DFT results

We ran ωB97X-D3(BJ) on the transition state of the gas-phase ligand exchange Ni(acac)2 + SiCl4 → Ni(acac)Cl + SiCl3OC(CH3)(CHC(CH3)(O)) (triplet path, step 1 of 2; acac: acetylacetonate) and found that its Ni-O distance (bond that the reaction breaks) is 1.96 Å, its Ni-O Mayer bond order (bond that the reaction breaks) is 0.81, its Si-Cl distance (bond that the reaction breaks) is 2.08 Å, its Si-Cl Mayer bond order (bond that the reaction breaks) is 1.05, its Ni-Cl distance (bond that the reaction forms) is 2.47 Å and its Ni-Cl Mayer bond order (bond that the reaction forms) is 0.32.